near-interface V_Al in a pseudomorphic Al0.25Ga0.75N/GaN(0001) heterostructure, GaN (000-1) N-face against Al0.25Ga0.75N, interface 2, 3.5 Å into Al0.25Ga0.75N, site bonded to 4 N by DFT-HSE06 (remark: one site in one model; a broken-symmetry spin state; this method missed its lab check) → effective Hubbard correlation energy U of the defect at charge 0 0.71 eV
single O2 molecule in an interstitial position in amorphous 5:1 Ga-Zn oxide, void-adjacent site where it sits as triplet O2 in charge state 0, neither O bonded to a metal by DFT-HSE06 (remark: a learned potential made the glass; not checked against measurements, and a related check on crystals missed; one site in one model) → effective two-electron correlation energy (U_eff) 0.68 eV
interstitial O near the a-HfO2/a-SiO2 interface, d = 6.0 Å from interface 1 into a-HfO2, bonding: 2 O (q = +2), 3 Hf (q = -2) by DFT-HSE06 (remark: one site in one model; includes a wider rearrangement of the stack; the defect moves or rebonds away from this site; not converged with the cell's size; its depth differs with its charge; this method missed its lab check) → effective Hubbard correlation energy U of the defect at charge 0 0.35 eV, effective Hubbard correlation energy U of the defect at charge -1 -0.58 eV
interstitial O near the a-ZrO2/a-Al2O3 interface, depth of 5.3 Å in amorphous ZrO2 from interface 1, 3 Zr neighbor(s) in charge state +2, 3 Zr neighbor(s) in charge state -2 by HISS (remark: one site in one model; not converged with the cell's size; its depth differs with its charge; the same calculation in HSE06 missed its lab check) → effective Hubbard correlation energy U of the defect at charge -1 -1.36 eV
Si_Al near the a-Al2O3/a-SiO2 interface, layer: amorphous Al2O3, distance from interface 2: 4.9 Å, bonded atoms: 5 O by DFT-HSE06 (remark: one site in one model; includes a wider rearrangement of the stack; not converged with the cell's size; this method missed its lab check) → effective Hubbard correlation energy U of the defect at charge 0 -0.80 eV
interstitial O near the orthorhombic Hf0.5Zr0.5O2(100)/amorphous SiO2 interface, 0.4 Å into the orthorhombic Hf0.5Zr0.5O2 from interface 2, bonded to 1 Hf + 1 Si + 1 Zr at charge +2, bonded to 1 Hf + 1 Si + 1 Zr at charge -2 by HISS (remark: one site in one model; the defect moves or rebonds away from this site; the same calculation in HSE06 missed its lab check) → effective Hubbard correlation energy U of the defect at charge 0 2.02 eV, effective Hubbard correlation energy U of the defect at charge -1 -2.06 eV
a Ge vacancy near the interface of GeO2 on Ge(001), 0.1 Å into the amorphous GeO2 from interface 2, at a site bonded to 1 Ge + 3 O by DFT-HSE06 (remark: one site in one model; the defect moves or rebonds away from this site; includes a wider rearrangement of the stack; this method missed its lab check) → effective Hubbard correlation energy U of the defect at charge -1 -1.72 eV
interstitial oxygen near the 4H-SiC(11-20)/SiO2 interface, depth of 1.0 Å in amorphous SiO2 from interface 2, 2 Si neighbor(s) in charge state +2, 2 Si neighbor(s) in charge state -2 by HISS (remark: one site in one model; includes a wider rearrangement of the stack; the defect moves or rebonds away from this site; its depth differs with its charge; the same calculation in HSE06 missed its lab check) → effective Hubbard correlation energy U of the defect at charge +1 0.00 eV
Ga replacing Si near the interface of Si3N4 on the polar Al0.25Ga0.75N surfaces, d = 4.0 Å into a-Si3N4 from the metal-polar (0001) Al0.25Ga0.75N interface (#1), 4 N nearest neighbours by TASK (remark: one site in one model; its rebonding leaves an atom further out short of a bond; involves a charge at which the stack's own anions bond to each other; the same calculation in HSE06 missed its lab check) → effective Hubbard correlation energy U of the defect at charge 0 0.55 eV
interstitial H near the interface of HfO2/SiO2 on Si0.75Ge0.25(001) strained to Si, 1.3 Å into the amorphous SiO2 from interface 1, the upper (001) face of Si0.75Ge0.25 against SiO2, bonded to 1 Si at charge +1, bonded to 1 Si at charge -1 by HISS (remark: one site in one model; its rebonding leaves an atom further out short of a bond; not converged with the cell's size; the same calculation in HSE06 missed its lab check) → effective Hubbard correlation energy U of the defect at charge 0 -0.16 eV
N vacancy near the interface of SiO2 on polar GaN surfaces, interface 2: N-polar GaN(000-1) against SiO2, site 0.7 Å into GaN with 3 Ga and 1 Si neighbours by DFT-HSE06 (remark: one site in one model; the defect moves or rebonds away from this site; includes a wider rearrangement of the stack; this method missed its lab check) → effective Hubbard correlation energy U of the defect at charge +2 -1.93 eV
a P vacancy near the interface of pseudomorphic In0.5Ga0.5P on GaAs(001), 3.5 Å into the In0.5Ga0.5P from interface 1, at a site bonded to 2 Ga + 2 In by DFT-r2SCAN (remark: one site in one model; includes a wider rearrangement of the stack; the same calculation in HSE06 missed its lab check) → effective Hubbard correlation energy U of the defect at charge -1 0.43 eV